Computed values

We ran HSE06 on Ti3AlC (Pm-3m) and found that its volume per atom is 14.3 Å³/atom.
When SnGe2Se2Te (P3m1) is calculated with PET-MAD-S 1.6 (machine-learned potential), the E_form is -0.19 eV per atom.
When the (001) surface of TaVSi (Pnma) (7.8 Å film) is calculated with r2SCAN, the average distance from each atom to its closest neighbor is 2.489 Å, the z_max − z_min of the slab's atomic positions is 6.280 Å and the minimum atomic pair distance r_min is 2.432 Å.
When a thin (110)-oriented layer of Fe4Ir (thickness ≈ 9 Å, indexed as {310} in the underlying cubic cell, Ru substituted for the outermost Fe) is calculated with PBEsol, the work function Φ is 4.54 eV.
When a neutral Mg-on-Rh antisite defect (MgRh) (site 2 of 4) in Mg3LaRh8 (#8) (periodic cell with 36 atoms) is calculated with PBEsol, the electronic DOS in a window of about ±0.4 eV centered on the Fermi energy is 0.845 states/eV per atom.
We ran rev-vdW-DF2 on the (110) surface plane of tetragonal YSi2 (film thickness 5.5 Å) (remark: doubtful: it includes the strain energy of another functional's geometry) and found that its specific surface energy is 0.99 J/m^2.
When K substituting for Y in YB6 (Pm-3m) (1 in 4) is calculated with HSE06 (remark: doubtful), the substitution energy E_sub is 1.34 eV.
We ran HSE06 on a (110) film of TiAuZn2 (about 9 Å thick, with Ag for the outermost Zn) and found that its calculated E_gap is 0.00 eV.
When NaAuC2 (#187) is calculated with PBEsol, the C44 is 1.79 GPa and the Poisson's ratio (Voigt–Reuss–Hill average) is 0.305.
When a Cd substitutional on Al (CdAl) (site 3 of 3) in Sc6InAl5 (#12) (on 1 of 10 sublattice sites) is calculated with HSE06 (remark: doubtful: it includes the strain energy of another functional's geometry), the substitution energy E_sub is 0.32 eV.
We ran optB88-vdW on the (100) surface plane of Al2O3 (#36) (film thickness 9.7 Å) and found that its ionization potential is 8.82 eV.
When a neutral S monovacancy (VS) (site 2 of 2) in ZrSSe (#31) (vs. pure elements, 24 atoms/cell) is calculated with PET-OMat-S+D3(BJ) (machine-learned potential), the formation energy is 3.76 eV.